First-principles data

C14H9Cu2N5S2 (P-1) | r2SCAN+rVV10 shifted to the HSE06 gap | static index of refraction (electronic only) 2.08 | high-frequency dielectric constant 4.32 | refractive index at a wavelength of 589 nm 2.28 | birefringence Δn at long wavelengths 0.632 | birefringence Δn at 589 nm 0.884 | direct-transition absorption onset at α = 1 × 10⁴ cm⁻¹ 2.27 eV